Rb2GeBr2I2 [I4/mmm] by vdW-DF2 => m_h* (harmonic average over directions) 0.228 m0
ordered In0.25Al0.75Sb0.25As0.75 [P3m1] by MS-B86bl => m_h* (harmonic average over directions) 0.227 m0
C18H10Cl2 [P-1], P = 6 GPa by rev-vdW-DF2 => m_h* (harmonic average over directions) 1.718 m0
K3AuS2 [R32] by SG4 => m_h* (harmonic average over directions) 2.326 m0
RhC6N6H3 [P-31m], biaxially strained by +1.2% in the (0001) plane by rVV10 (remark: doubtful: it relaxed to a cell whose proportions differ from the given one's by over 8%) => m_h* (harmonic average over directions) 3.016 m0, energy relative to the unstrained structure 0.180 meV atom⁻¹, average in-plane stress (tensile positive) 0.169 GPa
C4H8N10O8 [P-1] by r2SCAN+D3(BJ) (remark: doubtful) => m_h* (harmonic average over directions) 6.802 m0
In3ScO6 [R-3], [11-20]–[0001] shear strain: +3.6% by PBEsol (remark: doubtful) => m_h* (harmonic average over directions) 2.148 m0
SnPb2TeO4Br2 [Amm2], biaxially strained by +1.2% in the (100) plane by r2SCAN => m_h* (harmonic average over directions) 1.273 m0, energy relative to the unstrained structure 1.677 meV atom⁻¹, average in-plane stress (tensile positive) 1.070 GPa
SrBi2O4 [C2/m], biaxially strained by -1% in the (100) plane by r2SCAN+D3(BJ) (remark: doubtful) => m_h* (harmonic average over directions) 1.735 m0
CsGeO6Cl [P312] by r2SCAN (remark: doubtful) => m_h* (harmonic average over directions) 5.649 m0
3R-Lu2CCl2, P = 2 GPa by r2SCAN+D4 => m_h* (harmonic average over directions) 0.952 m0
ordered Rb1.5KLi0.5As [R-3m], same cell size and shape as Rb3K2LiSb2 by HSE06 (remark: doubtful) => m_h* (harmonic average over directions) 1.425 m0
InAl5P2As4 [P3m1], biaxially strained by -1% in the (0001) plane by PBEsol => m_h* (harmonic average over directions) 0.264 m0, median optical excitation energy 4.286 eV, energy relative to the unstrained structure 2.322 meV atom⁻¹, average in-plane stress (tensile positive) -1.624 GPa
LiSb3O4Br2 [Amm2], ε_biax = +2% in the (100) plane, all other strains zero by r2SCAN => m_h* (harmonic average over directions) 1.037 m0, energy relative to the unstrained structure 5.494 meV atom⁻¹, average in-plane stress (tensile positive) 2.338 GPa
C9H5F3MoO3 [P1], at 2 GPa by r2SCAN+D3(BJ) (remark: doubtful) => m_h* (harmonic average over directions) 7.818 m0
CaTiAs2O8 [C2/m], same cell size and shape as CaTiP2O8 by r2SCAN (remark: doubtful) => m_h* (harmonic average over directions) 2.531 m0
Ba2GaNbO6 [Fm-3m] by TASK (remark: doubtful) => m_h* (harmonic average over directions) 1.365 m0
V4Co5Sb5 [I-4] by WC => m_h* (harmonic average over directions) 1.717 m0
HgBe4S5 [I-4] by PBEsol => m_h* (harmonic average over directions) 0.840 m0, median optical excitation energy 6.596 eV
V2O5 [P-1] by HSE06+D3(BJ) (remark: doubtful) => m_h* (harmonic average over directions) 2.503 m0
C14H12O8S4 [P-1] by r2SCAN+D4 => m_h* (harmonic average over directions) 2.220 m0
chalcopyrite AgGaS2 [I-42d], -0.8% biaxial strain in the (100) plane by SG4 => m_h* (harmonic average over directions) 0.411 m0
Al5P2As2Sb [R3m] by r2SCAN => m_h* (harmonic average over directions) 0.293 m0
C5H4N2O3Se2 [P-1] by r2SCAN+D3(BJ) => m_h* (harmonic average over directions) 2.232 m0